crystal; symmetry; system; functional; remark; S at carrier concentration 1e+18 cm⁻³ and T = 300 K [uV/K]; S at carrier concentration 1e+19 cm⁻³ and T = 300 K [uV/K]; S at carrier concentration 1e+20 cm⁻³ and T = 300 K [uV/K]; S at carrier concentration 1e+21 cm⁻³ and T = 300 K [uV/K]
Ag2Al2Te3S; C2, no. 5; positive charge carriers (holes); HSE06 with spin–orbit coupling; -; 418; 232; 104; 78
LiSrN; P4_2/mmc, no. 131; positive charge carriers (holes); r²SCAN with spin–orbit coupling; The undoped crystal's own electrons and holes change the coefficient by 10 μV/K or more up to 10¹⁸ per cm³ at 600 K and up to 10¹⁹ at 900 K, and the second set's often at heavier doping and lower temperature too. Those values, of which some even have their sign reversed, hang on the gap, and on giving electrons and holes the same relaxation time. r2SCAN usually makes a gap too narrow. HSE06 gives these bands a gap of 1.14 eV; 572; 374; 187; 56
PrBi2O4Br; P4/mmm, no. 123; positive charge carriers (holes); HSE06 hybrid DFT; -; 567; 370; 184; 65
monoclinic LaTaO4; -; positive charge carriers (holes); r²SCAN with spin–orbit coupling; -; 691; 494; 302; 145
AgSn2TeS3; R-3m, no. 166; conduction-band electrons; r²SCAN with spin–orbit coupling; The undoped crystal's own electrons and holes change the coefficient by 10 μV/K or more up to 10¹⁹ per cm³ at 300 K, up to 10²⁰ at 600 K and up to 10²⁰ at 900 K, and the second set's often at heavier doping and lower temperature too. Those values hang on the gap, and on giving electrons and holes the same relaxation time. r2SCAN usually makes a gap too narrow. HSE06 gives these bands a gap of 0.49 eV; -41; -272; -179; -42
CaGa2O4; Pna21; holes; HSE06 with spin–orbit coupling; The holes are so heavy that they may hop rather than move in bands, which the calculation assumes; 746; 547; 349; 154
Sr2InTaO6; C2/m, no. 12; positive charge carriers (holes); r²SCAN with spin–orbit coupling; -; 751; 553; 356; 171
Ag4CdGe2S7; Cc, no. 9; positive charge carriers (holes); r²SCAN with spin–orbit coupling; The undoped crystal's own electrons and holes change the coefficient by 10 μV/K or more up to 10¹⁸ per cm³ at 900 K, and the second set's often at heavier doping and lower temperature too. Those values hang on the gap, and on giving electrons and holes the same relaxation time. r2SCAN usually makes a gap too narrow. HSE06 gives these bands a gap of 1.85 eV; 594; 397; 203; 50
Ti3Ni4Bi2Sb2; I-42m, no. 121; positive charge carriers (holes); r²SCAN with spin–orbit coupling; The undoped crystal's own electrons and holes change the coefficient by 10 μV/K or more up to 10¹⁹ per cm³ at 600 K and up to 10²⁰ at 900 K, and the second set's often at heavier doping and lower temperature too. Those values, of which some even have their sign reversed, hang on the gap, and on giving electrons and holes the same relaxation time. HSE06 gives these bands a gap of 0.63 eV; 568; 370; 174; 53
CuNb13O33; C2/m, no. 12; conduction-band electrons; HSE06 with spin–orbit coupling; -; -519; -320; -119; -24
Ba2ZrTiO6; Fm-3m, no. 225; positive charge carriers (holes); r²SCAN with spin–orbit coupling; -; 743; 545; 348; 163
SrMg2Bi2; P-3m1, no. 164; conduction-band electrons; r²SCAN with spin–orbit coupling; The undoped crystal's own electrons and holes change the coefficient by 10 μV/K or more up to 10¹⁸ per cm³ at 600 K and up to 10¹⁹ at 900 K, and the second set's often at heavier doping and lower temperature too. Those values hang on the gap, and on giving electrons and holes the same relaxation time. r2SCAN usually makes a gap too narrow. HSE06 gives these bands a gap of 0.50 eV; -507; -314; -144; -38